{"compound": "Al2GaInN4", "space_group": "P-42c", "system": "Mg replacing In (MgIn), on 1 of 4 sublattice sites", "method": "HSE06", "substitutional energy [eV]": 0.5}
{"compound": "Al8Mo2Ti", "space_group": "Cm", "system": "W replacing Mo (WMo) (next to 12 Al), on 1 of 10 sublattice sites", "method": "HSE06", "remark": "doubtful: it includes the strain energy of another functional's geometry", "substitutional energy [eV]": 0.7}
{"compound": "ZrAgAl", "space_group": "P63/mmc", "system": "Hg substituting for Al, 1 in 12", "method": "r²SCAN+SOC", "remark": "doubtful: it includes the strain energy of another functional's geometry", "substitutional energy [eV]": 0.4}
{"compound": "Y3Zn", "space_group": "P4/mmm", "system": "Cu substituting for Zn, 1 in 8", "method": "r²SCAN+SOC", "remark": "doubtful: it includes the strain energy of another functional's geometry", "substitutional energy [eV]": 0.4}
{"compound": "Sn7Co3", "space_group": "Im-3m", "system": "Ga replacing Sn (GaSn) (7-fold site), on 1 of 28 sublattice sites", "method": "PET-OMAD-S (machine-learned potential)", "substitutional energy [eV]": -0.3}
{"compound": "Ti3VSi8", "space_group": "C2", "system": "Al substituting for Si (site 5 of 6), 1 in 24", "method": "rev-vdW-DF2", "remark": "doubtful: it includes the strain energy of another functional's geometry", "substitutional energy [eV]": -0.1}
{"compound": "HgRbCsTe", "space_group": "F-43m", "system": "As replacing Te (AsTe), on 1 of 8 sublattice sites", "method": "HSE06", "remark": "doubtful: it includes the strain energy of another functional's geometry", "substitutional energy [eV]": 2.7}
{"compound": "ZrRuI6", "space_group": "P31m", "system": "Y substituting for Zr, 1 in 6", "method": "PET-OMat-S (machine-learned potential)", "remark": "doubtful: it includes the strain energy of another functional's geometry", "substitutional energy [eV]": -1.1}
{"compound": "Ir2Y2O7", "space_group": "Fd-3m", "system": "Sb replacing Ir (SbIr), on 1 of 8 sublattice sites", "method": "PBEsol", "remark": "doubtful: two programs disagree under PBEsol", "substitutional energy [eV]": -2.0}
{"compound": "In3GaTeSe3", "space_group": "Cm", "system": "Br substituting for Te (next to 3 In), 1 in 6", "method": "SOGGA11", "remark": "doubtful: it includes the strain energy of another functional's geometry", "substitutional energy [eV]": 0.6}
{"compound": "LaIr3Ni2", "space_group": "P6/mmm", "system": "Co substituting for Ni, 1 in 12", "method": "r2SCAN", "substitutional energy [eV]": 0.5}
{"compound": "As2SSe2", "space_group": "C2/m", "system": "Sb replacing As (SbAs) (6-fold site), on 1 of 12 sublattice sites", "method": "r²SCAN+D4", "substitutional energy [eV]": -0.2}
{"compound": "A15 Ti3Ir", "space_group": "Pm-3n", "system": "Ta substituting for Ti, 1 in 24", "method": "mBEEF", "remark": "doubtful: it includes the strain energy of another functional's geometry", "substitutional energy [eV]": 0.0}
{"compound": "ZnLiRbO2", "space_group": "C2/m", "system": "Au replacing Zn (AuZn), on 1 of 6 sublattice sites", "method": "PBEsol", "substitutional energy [eV]": 3.8}
{"compound": "Bi2Sb2STe5", "space_group": "P-1", "system": "P substituting for Sb, 1 in 6", "method": "r²SCAN-L", "remark": "doubtful: it includes the strain energy of another functional's geometry", "substitutional energy [eV]": 0.9}
{"compound": "L12 Pt3Ti", "system": "Cd replacing Ti (CdTi), on 1 of 8 sublattice sites", "method": "r2SCAN", "remark": "doubtful", "substitutional energy [eV]": 1.5}
{"compound": "Al3W", "space_group": "Pmm2", "system": "Mn replacing W (MnW), on 1 of 8 sublattice sites", "method": "PET-OMat-S (machine-learned potential)", "substitutional energy [eV]": 0.0}
{"compound": "Mn2Sc2CSi2", "space_group": "I4/mmm", "system": "Nb replacing Sc (NbSc), on 1 of 10 sublattice sites", "method": "r2SCAN", "remark": "doubtful: the cells may be in different spin or electronic states, so their differences needn't come from the stated change", "substitutional energy [eV]": 0.3}
{"compound": "ZrSe3", "space_group": "P21/m", "system": "Zn substituting for Se (site 2 of 3), 1 in 24", "method": "rVV10", "remark": "doubtful: a label or description may not fit the structure that was computed", "substitutional energy [eV]": 0.2}
{"compound": "Hf2Ti3C2N3", "space_group": "R-3m", "system": "W replacing Hf (WHf), on 1 of 8 sublattice sites", "method": "SCAN+rVV10", "remark": "doubtful: it includes the strain energy of another functional's geometry", "substitutional energy [eV]": 3.1}
{"compound": "SnGeSi6", "space_group": "P3m1", "system": "As replacing Ge (AsGe), on 1 of 4 sublattice sites", "method": "r²SCAN+SOC", "remark": "doubtful: it includes the strain energy of another functional's geometry", "substitutional energy [eV]": 0.4}
{"compound": "breyite (CaSiO3)", "space_group": "P-1", "system": "Bi replacing Si (BiSi) (site 1 of 3), on 1 of 6 sublattice sites", "method": "WC", "remark": "doubtful: it includes the strain energy of another functional's geometry", "substitutional energy [eV]": 8.0}
{"compound": "RhTiAs", "space_group": "Pnma", "system": "Sc replacing Ti (ScTi), on 1 of 8 sublattice sites", "method": "PET-OMat-S (machine-learned potential)", "substitutional energy [eV]": -0.7}
{"compound": "Al2In4NP5", "space_group": "Pm", "system": "Sn replacing P (SnP) (site 4 of 5), on 1 of 10 sublattice sites", "method": "PET-OMat-S (machine-learned potential)", "substitutional energy [eV]": 2.0}
{"compound": "TaRhO4", "space_group": "P2/c", "system": "Pt replacing Rh (PtRh), on 1 of 4 sublattice sites", "method": "PBEsol", "substitutional energy [eV]": 1.7}
{"compound": "ThSi2-type YSi2", "space_group": "I41/amd", "system": "vanadium replacing Y, on 1 of 10 sublattice sites", "method": "PBEsol", "substitutional energy [eV]": 3.0}
{"compound": "Sn3TiSSe7", "space_group": "Pm", "system": "Sb replacing Se (SbSe) (site 3 of 7), on 1 of 14 sublattice sites", "method": "LDA", "remark": "doubtful: it includes the strain energy of another functional's geometry", "substitutional energy [eV]": 1.0}
{"compound": "HfCo2Si2", "space_group": "I4/mmm", "system": "Bi replacing Si (BiSi), on 1 of 10 sublattice sites", "method": "HSE06", "substitutional energy [eV]": 4.1}
{"compound": "GaIn3Se4", "space_group": "P-6m2", "system": "Sb replacing Se (SbSe) (site 1 of 4), on 1 of 24 sublattice sites", "method": "rVV10", "substitutional energy [eV]": 1.3}
{"compound": "litharge (PbO)", "system": "Ni replacing Pb (NiPb), on 1 of 16 sublattice sites", "method": "rev-vdW-DF2", "remark": "doubtful", "substitutional energy [eV]": 1.0}
{"compound": "lautite (CuAsS)", "system": "Cl replacing S (ClS), on 1 of 8 sublattice sites", "method": "r2SCAN", "substitutional energy [eV]": 0.3}
{"compound": "Cu2CoRu", "space_group": "P4/mmm", "system": "Mn replacing Co (MnCo), on 1 of 9 sublattice sites", "method": "HSE06", "remark": "doubtful: it includes the strain energy of another functional's geometry", "substitutional energy [eV]": -0.1}